First-principles data

| crystal | symmetry | case | functional | remark | result |
|---|---|---|---|---|---|
| potassium copper zirconium sulfide (KCuZrS3) | No. 63 | point defect K_Cu, under the most favorable growth conditions for the defect | r2SCAN with HSE06 band edges | - | defect formation energy at the valence band maximum (q = 0) 3.45 eV |
| monoclinic HfO2 | P21/c | Mg on Hf's site next to a vacancy of O | PBE0 | - | acceptor level (-/0) above E_v 4.83 eV; double acceptor level (2-/-) above E_v 5.36 eV |
| LiSbAt4 | C2/m | - | r2SCAN+rVV10 | - | shortest Li–At bond length 3.05 angstrom; shortest Sb–At bond length 3.09 angstrom |
| Ti2Pd3 | Cmcm | (001) surface, ending in Ti2Pd3 over Ti2Pd3 | r²SCAN | - | work function 4.31 eV |
| lanthanum aluminum oxide (LaAlO3) | No. 63 | point defect H_i | HSE | - | transition level (-/+) above E_v 4.10 eV; transition level (-/+) below E_c 1.98 eV |
| scandium aluminum nitride (Sc6Al2N) | No. 225 | (100) surface, Sc4N-terminated, with Sc2Al2 beneath | r²SCAN | - | work function 3.51 eV |
| bismuth magnesium vanadium oxide (BiMgVO5) | No. 14 | point defect H_i | HSE | - | donor level (0/+) above E_v 2.86 eV; donor level (0/+) below E_c 1.53 eV |
| MnFeAl2 intermetallic | No. 47 | (010) surface, terminated by a half layer of Al, with MnFe beneath | r²SCAN | - | site-projected magnetic moment of the outermost Mn atoms 3.78 μ_B; site-projected magnetic moment of the outermost Fe atoms 2.24 μ_B |
| CH3CoNa3O7P2 (001) surface | No. 11 | terminated by 2 Na, with O beneath, from the bulk band edges | r2SCAN+rVV10 | - | CBM depth below vacuum 0.49 eV |
| TlHCO2 | No. 52 | point defect V_O, host decomposition products as atomic reservoirs | r2SCAN with HSE06 band edges | - | defect formation energy at the valence band maximum (q = +2) -1.16 eV; defect formation energy at the valence band maximum (q = +1) 0.88 eV; defect formation energy at the valence band maximum (q = 0) 2.68 eV; defect formation energy at the valence band maximum (q = -1) 6.10 eV; defect formation energy at the valence band maximum (q = -2) 9.98 eV |
| AgZn2GaSe4 | I-42m | N on Se's site | r2SCAN with HSE06 band edges | further charges may be stable | number of unpaired electrons (q = 0) 1; number of unpaired electrons (q = -1) 0.00 |
| barium tin niobium oxide (Ba6SnNb4O18) | No. 166 | (10-17) surface, terminated by a half layer of O, with Sn beneath, from the bulk band edges | HSE | - | E_vac − E_VBM 6.72 eV |
| Ba3Ir(CN)3 | P63/m | (10-10) surface, ending in N over Ba, from the bulk band edges | HSE | - | CBM depth below vacuum 1.06 eV |
| kagome FeSn | - | dilute limit of Al doping | r²SCAN | it replaces Sn; with a chemical potential of 0.0 eV for the replaced atom | heat of solution with respect to the pure elemental solute -0.49 eV |
| potassium manganese sulfide (K6MnS4) | No. 186 | (11-20) surface, K-terminated, with KS beneath | r2SCAN+rVV10 | - | calculated band gap at the surface 1.61 eV |
| Sc6MgIn | P4/mmm | (001) surface, ending in ScMg over 2 Sc and, on the other side, ending in 2 Sc over ScIn | r²SCAN | - | surface energy averaged over both terminations 1.14 J/m^2; mean tensile surface stress τ (in-plane average) 0.4 N/m |